{"formula": "tetragonal manganese aluminum germanide Mn6AlGe", "sg": "P4/mmm", "xc": "DFT (r2SCAN)", "barycentre of the filled part of the Ge 4p band referenced to the Fermi energy [eV]": -4.20}